Cu5 In1 [P-62m] / DFT-HSE06 / density of electronic states g(E) within roughly 0.2 eV on either side of the Fermi level: 0.240 states/eV per atom